DFT results

Compound  Theory  Remark  Result
KTa0.25Nb0.75O3/KNb0.75Sb0.25O3 heterostructure, coherently strained to (001)-oriented SrZr0.5Ti0.5O3  a dielectric-dependent hybrid+SOC  this method failed a lab check: barrier for electrons  electron barrier from the first layer into the second 0.011 eV
tetragonal CuGaS2(110)/cubic LaAlO3(110) interface  r2SCAN+rVV10  -  work of separation 1.35 J/m²; shortest distance across 1.89 Å; interface dipole 1.40 eV
LaScO3/KNbO3 heterostructure, coherently strained to (001)-oriented KNbO3  a dielectric-dependent hybrid+SOC  this method failed a lab check: barrier for electrons  electron barrier from the first layer into the second -3.205 eV
TiN(001)–wurtzite-structured AlN(11−20) interface  r2SCAN+rVV10  this method failed its lab check  work of separation 1.30 J/m²; work of adhesion (at most twice the metal's surface energy) 1.30 J/m²; contact angle 106 degrees
monoclinic TaAs2(100)/hexagonal ZnS(0001)A [4H polytype] interface  r2SCAN+rVV10  this method failed a lab check: work of separation  work of separation 1.36 J/m²
In0.4375Al0.0625Ga0.5P/Ge heterostructure, coherently strained to (110)-oriented Ge  HSE06+SOC  -  hole barrier from the first layer into the second -1.027 eV; calculated first layer's gap 2.050 eV; calculated second layer's gap 0.716 eV
Ru(0001) on BaO(110) (rock salt structure)  r2SCAN+rVV10  this method failed a lab check: a work of adhesion's change between two substrates  work of separation 1.22 J/m²; work of adhesion (at most twice the metal's surface energy) 1.22 J/m²; contact angle 129 degrees
tetragonal Bi2OS2(001)/cubic ZnS(110) interface  r2SCAN+rVV10  -  work of separation 0.29 J/m²; shortest distance across 2.53 Å; interface dipole -0.39 eV
monoclinic B4C(010)/hexagonal BN(0001)  r2SCAN+rVV10 with HSE06 band edges  -  valence offset (film less substrate) 0.86 eV; conduction offset (film less substrate) -0.87 eV
tetragonal AgInSe2(103)/tetragonal CuInTe2(103) interface  r2SCAN+rVV10  -  work of separation 1.27 J/m²; shortest distance across 2.42 Å; interface dipole 0.65 eV
crystalline Hf3Nb on top of amorphous ZrO2, interfacial oxygen 2 nm⁻²  r2SCAN meta-GGA  a learned potential made the glass  work function of the parted electrode 3.907 eV; unrelaxed work of separation 4.080 J/m²
ZnSe/Ge0.9375Sn0.0625 heterostructure, coherently strained to (110)-oriented Ge  HSE06+SOC  -  hole barrier from the first layer into the second -1.700 eV; calculated first layer's gap 2.319 eV; calculated second layer's gap 0.482 eV